Formula & Symmetry & Case & Theory & Remark & Result \\
\hline
YScZnIn & F-43m, no. 216 & - & HSE06 & - & DOS near EF (about ±0.4 eV) 0.517 states/eV per atom \\
L12 TaIr3 & - & - & r²SCAN & - & DOS near EF (about ±0.4 eV) 0.352 states/eV per atom; arithmetic mean of the Voigt and Reuss shear moduli 227.7 GPa; isotropic Young's modulus in the Voigt–Reuss–Hill (VRH) scheme 562.0 GPa; stiffness matrix element C11 583.1 GPa; stiffness matrix element C12 236.1 GPa; stiffness matrix element C44 273.2 GPa \\
CoNb3S6 & P6322, no. 182 & zirconium on the niobium site (site 1 of 2), on 1 of 12 sublattice sites & r²SCAN & doubtful: a missing or small moment may come from starting with too little spin, or none & DOS near EF (about ±0.4 eV) 0.409 states/eV per atom \\
CaNi2In2 & I4/mmm & (100) surface, 8.6 Å film & PBEsol & - & workfunction 4.0 eV \\